Simulation summary

Formula  Space group  System  Theory  Remark  Result
Cd3Hg2SSe4  R3m, #160  uniaxially strained by +2% along [0001], zero transverse strain  PBEsol  -  energy relative to the unstrained structure 2.558 meV/atom; uniaxial tensile stress (negative in compression) 1.623 GPa
TaWMo4CuIr  Pmm2, #25  +2% equibiaxial strain in (010)  HISS  -  energy relative to the unstrained structure 22.00 meV/atom; average in-plane stress (tensile positive) 11.20 GPa
URh2Si2  I4/mmm, #139  +2.4% equibiaxial strain in (110)  SevenNet-l3i5 (machine-learned potential)  -  energy relative to the unstrained structure 16.30 meV/atom; average in-plane stress (tensile positive) 6.387 GPa
aluminum diboride  P6/mmm, #191  -2% uniaxial strain parallel to [1-100]  PET-OMat-S (machine-learned potential)  -  energy relative to the unstrained structure 5.761 meV/atom; uniaxial tensile stress (negative in compression) -11.09 GPa
La2Pd4GaAl3  P-4m2, #115  uniaxially strained by -3.6% along [001], zero transverse strain  PET-OMAD-S (machine-learned potential)  doubtful: it relaxed to a cell whose proportions differ from the given one's by over 8%  energy relative to the unstrained structure 9.203 meV/atom; uniaxial tensile stress (negative in compression) -4.506 GPa
LiLu2NbO6  P21/c, #14  (010) biaxial strain, ε_∥ = +1.6%, ε_⊥ = 0  SevenNet-l3i5 (machine-learned potential)  -  energy relative to the unstrained structure 3.693 meV/atom; average in-plane stress (tensile positive) 2.923 GPa
Ca4Mg4Si3Ge  I4mm, #107  +0.5% equibiaxial strain in (001)  PBEsol  -  energy relative to the unstrained structure 0.301 meV/atom; average in-plane stress (tensile positive) 0.479 GPa
Pb2FeTaO6  P4/mmm  -1.2% biaxial strain in the (110) plane  SevenNet-0 (machine-learned potential)  not the ground state  energy relative to the unstrained structure 2.920 meV/atom; average in-plane stress (tensile positive) -2.988 GPa
Cr6IrRh  Pm-3  -2% biaxial strain in the (001) plane  r²SCAN  doubtful  energy relative to the unstrained structure 16.75 meV/atom
Mn3Co5  Pmm2  +1.5% biaxial strain in the (001) plane  PET-OMat-S (machine-learned potential)  -  energy relative to the unstrained structure 3.508 meV/atom; average in-plane stress (tensile positive) 3.211 GPa
HgCdSeTe  P3m1, #156  uniaxially strained by +2.4% along [1-100], zero transverse strain  PET-MAD-S 1.6 (machine-learned potential)  -  energy relative to the unstrained structure 3.106 meV/atom; uniaxial tensile stress (negative in compression) 1.315 GPa
CaEuFe4Si4  Cmmm  -3% biaxial strain in the (010) plane, other dimensions held  PBEsol  doubtful  energy relative to the unstrained structure 25.69 meV/atom